Simulation summary

1. tetragonal zircon VBiO4 (space group I41/amd, No. 141), N_{O} defect: r2SCAN with HSE06 band edges transition level above valence band (+1/0) 0.72 eV, transition level below conduction band (+1/0) 3.02 eV, transition level above valence band (0/-1) 1.18 eV, transition level below conduction band (0/-1) 2.56 eV
2. InF (space group Pbcm, No. 57): r2SCAN+rVV10 energy above hull 36 meV/atom, cohesive energy 3.62 eV/atom, density 5.92 g/cm³
3. Lu2WO6 (space group P212121), O vacancy, site 4a at 0.09 0.84 0.03, in the growth that favours it most: r2SCAN with HSE06 band edges formation energy with Fermi level in mid gap -0.02 eV
4. ordered Bi2Se1.5S1.5 (space group Pmc21, No. 26), N_{Se} defect, 2a position (0, 0.05, 0.71), optimal growth conditions for forming this defect: r2SCAN+rVV10 with HSE06 band edges (remark: further charges may be stable) formation energy with Fermi level at valence band top (charge +3) 2.11 eV, formation energy with Fermi level at valence band top (charge -1) 3.70 eV
5. CsTeSe3 (space group P21/c, No. 14), I_{Se} defect, 4e site (0.35, 0.01, 0.71): HSE06 transition level above valence band (+1/-1) 0.49 eV, transition level below conduction band (+1/-1) 0.81 eV
6. W7Ti (211) (space group Im-3m, No. 229), outermost layer 4 W, subsurface TiW3: r2SCAN work function 4.29 eV
7. half-Heusler PtTbSb, N_{Sb} defect, in the growth environment that most promotes this defect: r2SCAN with HSE06 band edges formation energy with Fermi level in mid gap 4.12 eV
8. Y5Ge4 (space group Cmce), neutral Ge vacancy, site 8d at 0.2 0 0, Ge-rich: r2SCAN formation energy 2.41 eV
9. ordered Zr0.75Ti0.25N (0001) (space group R-3m, No. 166), outermost layer half a plane of Ti, subsurface N: r2SCAN outer atoms move out from slab middle (Ti) -0.32 Å
10. Ta2Pt3Se8 (space group Pbam), Eu on Pt's site, site 2a at 0 0 0: r2SCAN with HSE06 band edges transition level above valence band (+1/0) 0.71 eV, transition level below conduction band (+1/0) 0.46 eV
11. HfSe1.125S1.875 (space group P21/m, No. 11), random substitutional alloy: HSE06 calculated band gap with spin-orbit coupling 1.66 eV, calculated least direct gap 1.77 eV, calculated gap bowing 0.31 eV
12. C18H32MnN2O8P2 (space group P-1), (001) surface, ending in H (out of HPO) over N (out of H2N), C, H (out of C3H3), C, CH, C, C and 2 H and, on the other side, ending in H over CH4, C3H2 (out of C3H3), 2 H (out of H2N), PO (out of HPO) and O: r2SCAN+rVV10 mean surface energy 0.20 J/m², mean tensile surface stress averaged over directions 0.1 N/m
13. V4SrO9 (111) (space group P4/n, No. 85), outermost layer O (out of VO2), subsurface O (out of VO2), VO (out of VO2), O, VO (out of VO2) and O: r2SCAN+U moment within spheres of topmost atoms (V) 0.66 μB
14. Cu2ZnSiSe2S2 (space group C2), N on Se's site, in the growth that favours it most: r2SCAN with HSE06 band edges (remark: further charges may be stable) formation energy with Fermi level at valence band top (charge 0) 2.99 eV, formation energy with Fermi level at valence band top (charge -1) 3.45 eV
15. ordered CuInTe1.5S0.5 (space group C2, No. 5), H_{i} defect: HSE06 transition level above valence band (+1/-1) 0.73 eV, transition level below conduction band (+1/-1) 0.26 eV
16. TaAgO3 (space group R-3c, No. 167), Ta_{i} defect, equilibrated with the crystal's decomposition phases: r2SCAN with HSE06 band edges formation energy with Fermi level in mid gap 6.34 eV
17. zircon-type ZrSiO4, Au hopping between interstitial positions, singly positive: r2SCAN migration barrier (along [0 0 1]) 0.18 eV, upper bound on the migration barrier (in all three dimensions) 2.65 eV
18. ordered AgGaTe0.5Se1.5 (001) (space group C2, No. 5), outermost layer Se, subsurface Ga, from the bulk band edges: HSE06 electron affinity 4.58 eV
19. AlNaI4 (010) (space group Pnma, No. 62), outermost layer half a plane of I, subsurface NaAlI2, from the bulk band edges: r2SCAN+rVV10 ionization potential 6.85 eV
20. Nb3Si (101) (space group I-4, No. 82), outermost layer Nb, subsurface Nb and Si and, on the other side, outermost layer Nb, subsurface Si: r2SCAN mean surface energy 2.42 J/m², mean tensile surface stress averaged over directions 1.7 N/m
21. Ba3CdTa2O9 (space group P-3m1), Ti on Ta's site: r2SCAN with HSE06 band edges emission width at 300 K (electron capture at charge 0) 0.75 eV
22. V2CuO6 (101) (space group P-1, No. 2), outermost layer O, subsurface 2 O, from the bulk band edges: HSE06 ionization potential 8.52 eV
23. ilmenite AgSbO3 (0001) (space group R-3, No. 148), outermost layer Ag, subsurface 3 O: r2SCAN outer atoms move out from slab middle (Ag) -0.28 Å
24. Ba2YC2O6F3 (space group Pbcn, No. 60), S_{F} defect, 8d site (0.09, 0.15, 0.58): r2SCAN with HSE06 band edges (remark: further charges may be stable) emission width at 300 K (electron capture at charge 0) 0.63 eV
25. SrBa2O3 (10-11) (space group P-3m1, No. 164), outermost layer half a plane of O, subsurface Ba, O and Sr: r2SCAN filled surface states above valence top 0.15 eV, empty surface states below conduction bottom 0.11 eV, tensile surface stress averaged over directions 0.7 N/m
26. η-Ta2N3 (space group Pnma), (001) surface, ending in Ta over N: r2SCAN outer atoms move out from slab middle (Ta) -0.75 Å
27. NASICON-type AgTi2P3O12 (11-20), outermost layer 4 O, subsurface P and 2 P: r2SCAN outer atoms move out from slab middle (O) 0.05 Å
28. ordered In0.5Al0.5N (010) (space group Pna21, No. 33), outermost layer N, subsurface InAl, from the bulk band edges: HSE06 ionization potential 6.38 eV
29. Ho2SrS4 (001) (space group Pnma, No. 62), outermost layer S, subsurface S and Sr, from the bulk band edges: r2SCAN (remark: 4f levels left out) electron affinity 3.84 eV
30. sapphire (Al2O3), Zn_{Al}-F_{O} associate: HSE06 transition level above valence band (+1/0) 0.55 eV, transition level below conduction band (+1/0) 7.55 eV, transition level above valence band (0/-2) 7.51 eV, transition level below conduction band (0/-2) 0.60 eV
31. orthorhombic-I HfO2 (space group Pbca, No. 61), migration of the O vacancy, ion charge: -2, path: the easiest: r2SCAN on a learned potential's paths migration barrier 0.58 eV
32. HgCdTe2 (space group P-4m2), neutral Cd vacancy, Cd-rich: r2SCAN+rVV10 unrelaxed formation energy 2.77 eV, change of net moment 0.0 μB